SnSiS2Se2 (P1); r2SCAN+D3(BJ); electron effective mass m* 0.30 mₑ
InPtZr (F-43m), substitutional cobalt impurity at the platinum site (CoPt), site fraction 1/8; DFT-PBEsol; ΔE_sub 1.8 eV
Cd₂MgSe₅Zn₂ (R3m); MACE-MPA-0 (machine-learned potential); enthalpy of formation -0.8 eV per atom
Pt₂Ta (Pnma); SevenNet-0 (machine-learned potential) (remark: without LO-TO splitting); highest-frequency Γ mode without LO–TO splitting 149 cm^-1
GeP (germanium monophosphide), 2D slab; SCAN; valence band maximum below the vacuum level 6.0 eV
D022 NbAl3 (I4/mmm), Mn substituting for Nb, 1 in 9; DFT-HSE06; DOS within ~0.4 eV of EF 0.129 states/eV per atom; spin polarisation of the electronic states near the Fermi level -9.60 %; net spin magnetic moment per cell 2.41 μ_B; maximum local spin moment 3.605 μ_B
Cs2Mo3As3 (P-6m2), Ge substituting for As (site 2 of 2), 1 in 12; DFT-PBEsol; ΔE_sub 1.1 eV
AuAlS2 (P2/c), (110) surface, 6.3 Å film; DFT-PBEsol; valence band maximum below the vacuum level 6.5 eV